With PBEsol, we obtain for the (100) surface plane of tetragonal Ti4MoC4 (space group I4/m) (10.1 Å film) an E_vac − EF of 3.87 eV.
Calculations on the (100) surface plane of orthorhombic TaWO4 (space group Pmn21) (6.9 Å film) with LDA yield an E_vac − EF of 3.80 eV.
Calculations on the (100) surface plane of tetragonal Hf2TaSi2 (space group P4/mbm) (6.8 Å film) with rMS-RPBEl yield an E_vac − EF of 3.73 eV.
Calculations on the (110) surface plane of tetragonal Ti2TaNbC4 (space group P4mm) (6.6 Å film) with GAM yield an E_vac − EF of 3.61 eV.
With r2SCAN, we obtain for a (110)-oriented film of Ca4ZrPd5 (about 10 Å thick ({110} on the underlying cubic axes), with Cd for the outermost Ca) an E_vac − EF of 4.18 eV.
With AM05, we obtain for the (11-20) surface plane of trigonal HfZrCN (space group P3m1) (4.8 Å film) an E_vac − EF of 2.72 eV.
With HSE06, we obtain for the (11-20) surface plane of rhombohedral Sc3C (space group R-3m) (9.8 Å film) an E_vac − EF of 3.00 eV.
With HSE06, we obtain for a neutral F vacancy in a sheet of Ti2CF2 (45-atom cell) (remark: doubtful) an E_vac − EF of 4.41 eV.
With r2SCAN, we obtain for the (001) surface plane of orthorhombic Sc6Ru5Co (space group Immm) (13.4 Å film) an E_vac − EF of 4.12 eV.
Experimentally, Cr2N (P-31m) has a work function of 3.45 eV (film, 298 K, ion-plasma coating on steel, glow-discharge cleaned, contact potential difference). With LDA, we obtain for the (10-10) surface of beta-Cr2N (space group P-31m) (8.2 Å film) an E_vac − EF of 4.25 eV.
Calculations on the (100) surface plane of orthorhombic HfAu4Ga (space group Cmmm) (7.3 Å film) with HSE06 yield an E_vac − EF of 4.79 eV.
With HSE06, we obtain for the (11-20) surface plane of rhombohedral Hf2ZnN (space group R-3m) (4.8 Å film) an E_vac − EF of 3.69 eV.